Mg-Pt-Ag compound Mg2PtAg [P4/mmm, no. 123], (1 1 0) slab, 4.4 Å slab by MACE-MPA-0 (machine-learned potential) → E_surf 0.95 J m⁻²
Hf2ZrS2Se4 [P3m1, no. 156] by PET-OMat-S+D3(BJ) (machine-learned potential) → ΔHf -1.46 eV/atom